Computed values

a-As2Se3, reaction As-As + HF → As-F + H-As of one molecule with one As-As bond, selected As–As bond, r = 2.57 Å, low TS energy, attacked As bound to 2 Se and 1 As, leaving As bound to 2 Se and 1 As at 93° and 104° to the bond by PBE0-D3(BJ) on r2SCAN+rVV10 geometries (remark: not checked against measurements; a learned potential made the glass) -> energy of the unreacted molecule adjacent to the bond vs. the isolated molecule and guest-free glass -0.26 eV
hydrogenated amorphous SiC with 42 atomic percent hydrogen (simulated as Si40C44H60), reaction Si-H + H2S → Si-SH + H2 of one molecule with one Si-H bond, one representative 1.51 Å bond, attacked Si coordinated by 1 H and 3 C, leaving H by 1 Si by r2SCAN+rVV10 (remark: not checked against measurements; the glass is a bond-switching model) -> energy of the unreacted molecule adjacent to the bond vs. the isolated molecule and guest-free glass 0.11 eV
BPSG (Si28B6P4O75 model, Si:B:P = 14:3:2), reaction Si-O + HBr → Si-Br + H-O of one molecule with one Si-O bond, at a typical Si–O–Si linkage of 142°, breaking bond 1.62 Å, target Si bonded to 4 O, leaving O to 2 Si by PBE0-D3(BJ) on r2SCAN+rVV10 geometries (remark: not checked against measurements; the glass is a bond-switching model) -> energy of the unreacted molecule adjacent to the bond vs. the isolated molecule and guest-free glass -0.53 eV
a-Si:H (10% H, H12Si108 cell), reaction Si-Si + HCl → Si-Cl + H-Si of one molecule with one Si-Si bond, one scissile bond of 2.29 Å, chosen for a low-energy TS, Si under attack linked to 4 Si, leaving-group Si linked to 4 Si at 62°, 111° and 138° to the scissile bond by PBE0-D3(BJ) on r2SCAN+rVV10 geometries (remark: not checked against measurements; a learned potential made the glass; some cells of the glass have a lower form) -> energy of the unreacted molecule adjacent to the bond vs. the isolated molecule and guest-free glass -0.25 eV
amorphous Si2N2O, reaction Si-N + HCl → Si-Cl + H-N of one molecule with one Si-N bond, at one 1.73 Å bond picked for a low transition state, with the attacked Si bonded to 1 O and 3 N, and the leaving N to 3 Si at angles of 93° and 156° to the bond by r2SCAN on r2SCAN+rVV10 geometries (remark: not checked against measurements; a learned potential made the glass) -> energy of the unreacted molecule adjacent to the bond vs. the isolated molecule and guest-free glass 0.64 eV
a-Hf2Si2O5N2, reaction Hf-O + H2 → Hf-H + H-O of one molecule with one Hf-O bond, at one 2.11 Å bond picked for a low product, with the attacked Hf bonded to 4 O and 2 N, and the leaving O to 3 Hf at angles of 91° and 122° to the bond by PBE0-D3(BJ) on r2SCAN+rVV10 geometries (remark: not checked against measurements; a learned potential made the glass; the search is unsure in glasses with a metal) -> energy of the unreacted molecule adjacent to the bond vs. the isolated molecule and guest-free glass 0.77 eV
a-HfSiO4, reaction Hf-O + H2S → Hf-SH + H-O of one molecule with one Hf-O bond, a single 1.97 Å bond, picked for its low product energy, between the attacked Hf (bound to 6 O) and the leaving O (bound to 2 Hf, bond angle 107°) by r2SCAN on r2SCAN+rVV10 geometries (remark: not checked against measurements; a learned potential made the glass; other bonds change too; the search is unsure in glasses with a metal) -> energy of the unreacted molecule adjacent to the bond vs. the isolated molecule and guest-free glass -0.66 eV
a-ZnSnO3, reaction Sn-O + H2 → Sn-H + H-O of one molecule with one Sn-O bond, at a representative 2 Å Sn–O bond, with the attacked Sn coordinated by 5 O, and the leaving O by 2 Sn and 1 Zn at 126° and 132° to that bond by r2SCAN on r2SCAN+rVV10 geometries (remark: not checked against measurements; a learned potential made the glass; the search is unsure in glasses with a metal) -> energy of the unreacted molecule adjacent to the bond vs. the isolated molecule and guest-free glass 0.49 eV